## C6H18AlCl3N2 in Pnma, +2% uniaxial strain along [100], other dimensions held
rVV10 results
remark: doubtful
orientationally averaged effective hole mass (harmonic average): 3.026 m0

## Sr3WO6 in C2/m, +2% biaxial strain in the (010) plane, other dimensions held
MVS results
orientationally averaged effective hole mass (harmonic average): 2.613 m0

## SrGeTe2 in P4/mmm, at the lattice parameters of CaGeTe2
r²SCAN results
remark: doubtful
orientationally averaged effective hole mass (harmonic average): 0.090 m0

## C9H3Cl2NO2S in C2/c, external pressure of 4.5 GPa
HSE06+D3 results
remark: doubtful
orientationally averaged effective hole mass (harmonic average): 3.559 m0

## Ba2Ag4Sn2SeS5Te2 in P1
GGA-PBEsol results
orientationally averaged effective hole mass (harmonic average): 0.478 m0

## PbHgZn2Te4 in P3m1
r2SCAN+D3(BJ) results
orientationally averaged effective hole mass (harmonic average): 0.520 m0

## ordered Cd0.5Mg0.5Se0.5Te0.5 in R3m
r²SCAN results
orientationally averaged effective hole mass (harmonic average): 0.316 m0

## MgGa2Se3Te in P1, P1 order with 42% unlike pairs
r²SCAN results
orientationally averaged effective hole mass (harmonic average): 0.462 m0
energy measured from that of the P1 ordering with an unlike-pair fraction of 50%: 3.995 meV per atom

## LaLuTa2N4O2 in Fmm2
r²SCAN results
remark: doubtful
orientationally averaged effective hole mass (harmonic average): 0.495 m0

## Ba2Lu2O5 in Ima2, under biaxial strain of -0.75% in the (100) plane
GGA-PBEsol results
remark: doubtful
orientationally averaged effective hole mass (harmonic average): 0.854 m0

## Au2CdSiSe4 in I-42m
TASK results
orientationally averaged effective hole mass (harmonic average): 0.156 m0

## As4Se2S3 in C2/c
DFT-LDA results
remark: doubtful
orientationally averaged effective hole mass (harmonic average): 0.594 m0